Calculated properties

Compound  Space group  System  experimental value  Method  Remark  Result
hafnium zirconium tin selenide HfZrSn2Se8  P-3m1, #164  -  -  HSE06+D3(BJ)  -  computed width of the largest electronic gap close to EF 1.037 eV; computed HOMO-LUMO gap 1.037 eV
cadmium zinc selenide Cd5ZnSe6  P1, #1  V_{Se}^× defect (site 4 of 6), 24-site supercell  -  WC  -  computed width of the largest electronic gap close to EF 0.984 eV; computed HOMO-LUMO gap 0.984 eV
BeCu2Cl4  I-42m  neutral Cl vacancy, 35-atom cell  -  CAM-B3LYP  doubtful  computed width of the largest electronic gap close to EF 4.022 eV
CBiO3  -  V_{C}^× defect in a sheet, 40-site supercell  -  HSE06  doubtful  computed width of the largest electronic gap close to EF 1.419 eV
monoclinic silver(I) carbonate  -  Se_{C} defect, 12.5% Se doping  undoped Ag2CO3 (monoclinic, P21/m): band gap = 2.5 eV  PBEsol  -  computed width of the largest electronic gap close to EF 0.607 eV; computed HOMO-LUMO gap 0.607 eV
Hg2SiS4  I-4  neutral S-on-Hg antisite (site 2 of 2), 35-atom cell  -  DD-PBE0  -  computed width of the largest electronic gap close to EF 1.983 eV; computed HOMO-LUMO gap 1.983 eV
Zr2TiPdTe8  -  neutral Te vacancy (site 6 of 8) in a sheet, 36-atom cell  -  r²SCAN  -  computed width of the largest electronic gap close to EF 0.225 eV; computed HOMO-LUMO gap 0.000 eV
cesium magnesium silver selenide CsMgAgSe2  C2/m, #12  V_{Ag}^× defect, 30-site supercell  -  HSE06  -  computed width of the largest electronic gap close to EF 1.588 eV; computed HOMO-LUMO gap 1.347 eV; total spin magnetic moment of the cell 1 Bohr magnetons; largest local spin magnetic moment μ_spin 0.282 Bohr magnetons
RhTeBr  -  S_{Br} defect in a sheet, substituted fraction x = 1/12  -  r2SCAN+D3(BJ)  doubtful  computed width of the largest electronic gap close to EF 0.726 eV
KLaSiSe4  P2_1, #4  Bi_{Si} defect, substituted fraction x = 1/4  -  PBEsol  -  computed width of the largest electronic gap close to EF 1.404 eV; computed HOMO-LUMO gap 0.153 eV
In2Si2O7 (indium disilicate)  C2/m, #12  W_{Si} defect, substituted fraction x = 1/6  -  DD-PBE0  -  computed width of the largest electronic gap close to EF 3.669 eV; computed HOMO-LUMO gap 1.542 eV; total spin magnetic moment of the cell 2 Bohr magnetons
Na2TlFeO4  P2/m  Sn substituting for Tl, 1 in 4  -  r2SCAN+rVV10  -  computed width of the largest electronic gap close to EF 1.118 eV; computed HOMO-LUMO gap 0.000 eV
Hf2ZrGeO8  I-42m, #121  Hf_{i}^× defect, 24-site supercell  -  HSE06  doubtful  computed width of the largest electronic gap close to EF 1.620 eV
magnesium titanium indium sulfide Mg2TiIn3S8  R-3m, #166  -  -  vdW-DF2  -  computed width of the largest electronic gap close to EF 1.015 eV; computed HOMO-LUMO gap 0.000 eV
Mg2Nb2O7  P-1  -  -  r²SCAN  -  computed width of the largest electronic gap close to EF 3.913 eV; computed HOMO-LUMO gap 3.913 eV
CdAlAsSe  R3m, #160  Sn_{Al} defect, substituted fraction x = 1/7  -  r²SCAN  -  computed width of the largest electronic gap close to EF 1.234 eV; computed HOMO-LUMO gap 0.000 eV
sodium calcium zinc oxide Na2CaZn2O4  C2/m, #12  Zn_{i}^× defect, 27-site supercell  -  HSE06  -  computed width of the largest electronic gap close to EF 2.421 eV; computed HOMO-LUMO gap 2.421 eV
cadmium zinc selenide Cd3Zn5Se8  Pmm2, #25  -  -  HSE06  -  computed width of the largest electronic gap close to EF 1.913 eV; computed HOMO-LUMO gap 1.913 eV
WMoSeTe3  P3m1, #156  Sb_{W} defect (next to 6 Se), 12.5% Sb doping  -  HSE06  doubtful: the moment doesn't fit the electron count, so bands are partly filled on this k-mesh  computed width of the largest electronic gap close to EF 0.252 eV; computed HOMO-LUMO gap 0.000 eV; total spin magnetic moment of the cell 0.500 Bohr magnetons; largest local spin magnetic moment μ_spin 0.109 Bohr magnetons
Cd3Hg2Se4Te  P1, #1  Cu_{Hg} defect (next to 2 Se and 2 Te), substituted fraction x = 1/6  -  B3LYP  -  computed width of the largest electronic gap close to EF 0.329 eV; computed HOMO-LUMO gap 0.000 eV
cadmium zinc telluride Cd4ZnTe5  I-4m2, #119  Zn_{Cd}^× defect (site 1 of 2), 30-site supercell  Cd0.8Zn0.2Te (alloy, F-43m): optical gap = 1.57 eV (300 K, transmission cut-on energy, optical transmission)  HSE06  -  computed width of the largest electronic gap close to EF 1.565 eV; computed HOMO-LUMO gap 1.565 eV
palladium nickel fluoride PdNiF6  R-3, #148  -  -  LDA  -  computed width of the largest electronic gap close to EF 0.493 eV; computed HOMO-LUMO gap 0.493 eV
cesium lithium iridium bromide Cs2LiIrBr6  P-3m1, #164  -  -  r2SCAN+D3(BJ)-ATM  -  computed width of the largest electronic gap close to EF 2.002 eV; computed HOMO-LUMO gap 2.002 eV
CuInCl4  I-4  -  -  LDA  -  computed width of the largest electronic gap close to EF 1.648 eV; computed HOMO-LUMO gap 1.156 eV